First-principles data

Crystal	System	Method	Remark	Result
Si(100)-(2×1) with every dimer capped by one NH2 and one H, the NH2 groups aligned on one side of the row	surface Si atom (bonded to N and 2 Si, and to O of the adsorbate; 1.8 Å below the adsorbate-free surface's top heavy atom) beside reacted MoO2Cl2 (split into Cl2MoO (on N) and O (on Si)), coverage 0.85 per nm²	HSE06 ΔSCF on r²SCAN+rVV10 geometries	its lab check passed, but had no case like this; other products may be lower	EB(Si 2p3/2) (adsorbate-free surface E_vac = 0, calibrated to one experimental line) 104.92 eV; silicon 2p3/2 core-electron binding energy shift (ΔCEBE) from the same level in the substrate 1.56 eV
amorphous SiO2 surface at a coverage of 4.1 OH per nm²	Si atom (in C7H18NSi, which has no bond to the surface; bonded to N and 3 C) of reacted trimethyl(pyrrolidino)silane (turned into C7H18NSi (with H from the slab, with no bond to the surface)), coverage 0.69 per nm²	r²SCAN ΔSCF on r²SCAN+rVV10 geometries	its lab check passed, but had no case like this; one small patch, and a learned potential made the glass; the surface is metastable, as it has a lower form; other products may be lower	EB(Si 2p3/2) (adsorbate-free surface E_vac = 0, calibrated to one experimental line) 107.03 eV; silicon 2p3/2 core-electron binding energy shift (ΔCEBE) from the same level in the substrate -1.83 eV; Si 2p3/2 BE shift from the substrate line (initial-state part only) -1.54 eV; final-state (screening) contribution to the Si 2p3/2 binding energy shift from the substrate line -0.29 eV
pristine NiSi(010) in the Pnma setting with b as the smallest lattice parameter	surface Si atom (bonded to 4 Ni and Si, and to F of the adsorbate; 0.1 Å above the adsorbate-free surface's top heavy atom) beside reacted CF3 (split into CF2 (on Si) and F (on Si)), coverage 0.89 per nm²	PBEsol ΔSCF on r²SCAN+rVV10 geometries	its lab check passed, but had no case like this; the thin slab distorts; the surface is metastable, as it has a lower form; other products may be lower	EB(Si 2p3/2) (EF = 0, calibrated to one experimental line) 100.10 eV; silicon 2p3/2 core-electron binding energy shift (ΔCEBE) from the same level in the substrate 0.33 eV
bare CoSi2(111), ending in a Si-Co-Si trilayer	surface Si atom (bonded to 3 Co and 3 Si, and to C of the adsorbate; 0.1 Å below the adsorbate-free surface's top heavy atom) beside intact adsorbed CF3, coverage 0.91 per nm²	r²SCAN ΔSCF on r²SCAN+rVV10 geometries	its lab check passed, but had no case like this; at best metastable, as a reacted form is lower	EB(Si 2p3/2) (EF = 0, calibrated to one experimental line) 99.03 eV; silicon 2p3/2 core-electron binding energy shift (ΔCEBE) from the same level in the substrate -0.36 eV; Si 2p3/2 BE shift from the substrate line (initial-state part only) -0.37 eV; final-state (screening) contribution to the Si 2p3/2 binding energy shift from the substrate line 0.01 eV
bare (0001) face of beta-Si3N4	surface Si atom (bonded to 3 N, and to N of the adsorbate; 0.3 Å below the adsorbate-free surface's top heavy atom) beside reacted SiMe3(NMe2) (split into C4H11NSi (on N and Si), H (on N) and CH3 (on Si)), coverage 0.67 per nm²	HSE06 ΔSCF on r²SCAN+rVV10 geometries	its lab check passed, but had no case like this; the surface is metastable, as it has a lower form; other products may be lower	EB(Si 2p3/2) (adsorbate-free surface E_vac = 0, calibrated to one experimental line) 108.02 eV; silicon 2p3/2 core-electron binding energy shift (ΔCEBE) from the same level in the substrate 1.20 eV